Computed values

When Hf$_{3}$ZrO$_{8}$ (I-42m) is calculated with r²SCAN, the mean polar phonon is 62 meV and the mean phonon is 45 meV.